We ran r2SCAN on AgCo2Zr2 (Immm) ((001) plane strained biaxially by +1.5%, remaining dimensions unchanged) and found that its average nearest-neighbour interatomic distance is 2.470 Å, its shortest Ag–neighbor distance in the first coordination shell is 2.678 Å and its first-shell Ag bond distance (max.) is 2.678 Å.